Computed values

| Formula | Space group | Functional | Result |
|---|---|---|---|
| CaMoN2 | P63/mmc, no. 194 | r2SCAN | G-modulus 162 GPa; modulus of elasticity 395 GPa; Poisson ratio 0.22; mass density 6.07 g/cc; hydrostatic bulk modulus 235 GPa; universal elastic anisotropy (AU) 0.09 |
| Na3NiCr2S6 | C2/m, no. 12 | r2SCAN shifted to the HSE06 gap | index of refraction along b at a wavelength of 589 nm 2.64; refractive index at 589 nm at 6° to the c axis 2.90; refractive index at 589 nm nearly parallel to a* 3.51 |
| LiAg3Ru2O6 | C2/m, no. 12 | r2SCAN | elastic tensor component C44 13.4 GPa; elastic tensor component C55 13.9 GPa; elastic tensor component C66 53.2 GPa; elastic tensor component C15 5.4 GPa; elastic tensor component C25 -4.2 GPa; elastic tensor component C35 1.0 GPa |
| BaCrSe3 | C2221, no. 20 | r2SCAN+rVV10 | ρλ along the worst axis 177 ×10⁻¹⁶ Ω m² |
| Rb3Sr2PaS6 | C2/m | r2SCAN+rVV10 | mean atomic volume 29.6 Å^3/atom |
| SrCuF6 | R-3m, no. 166 | r2SCAN | mean atomic volume 12.2 Å^3/atom |
| CoTiF6 | R-3, no. 148 | r2SCAN+U | electron eff. mass (ab plane) 38 mₑ |
| Ba2MnHfO6 | Fm-3m, no. 225 | HSE06 | calculated min. direct gap 3.52 eV; calculated energy gap including spin-orbit interaction 3.49 eV |
| Y3ScMg4 | P4/mmm, no. 123 | r2SCAN | calculated electronic band gap 0.00 eV |
| ScRhGa2 | Cmcm, no. 63 | r2SCAN | electronic density of states at the Fermi level N(EF) 0.58 per eV per atom |
| MnN | P63/mmc, no. 194 | r2SCAN | CIELAB lightness 72; color coordinate a* 0.00; CIELAB b* 3; C*ab 3 |
| HfZr6Al | P4/mmm, no. 123 | r2SCAN | formation enthalpy -0.10 eV/atom |
| Sr3CaMg2 | P4/mmm | r2SCAN | optical absorption per unit volume of a small spherical particle in water between 400 and 700 nm 47 μm²/μm³; optical absorption per unit volume of a small spherical particle in water between 700 and 1350 nm 7.3 μm²/μm³ |
| Y3IrCu2Al3 | P-62m, no. 189 | r2SCAN | average interband ε₂ between 800 and 2500 nm 32 |
| Sc4Pt3 | R-3m, no. 166 | r2SCAN | CIELAB lightness 76; color coordinate a* -1; CIELAB b* 23; C*ab 23 |
| BaSr3Nb4O12 | P4/mmm, no. 123 | r2SCAN | mean Bader charge on barium atoms 1.55 e; mean Bader charge on strontium atoms 1.64 e; mean Bader charge on niobium atoms 2.48 e; mean Bader charge on oxygen atoms -1.36 e |